Calculated properties

Task: estimate the r²SCAN result for Mg4SnSe2Te3 (R3m, rhombohedral) ((0001)-plane biaxial strain: +1%).
Answer: atomic volume 25.6 A^3/atom

Task: estimate the r²SCAN result for AgHfPd2 (P4/mmm, tetragonal).
Answer: atomic volume 16.9 A^3/atom

Task: estimate the HSE06 result for WCo5 (P-62m, hexagonal) (remark: doubtful: the cell isn't fully relaxed).
Answer: total magnetic moment per atom 1.49 μB per atom

Task: estimate the r²SCAN result for CaAlAsO (P63mc).
Answer: enthalpy of formation -2.08 eV atom⁻¹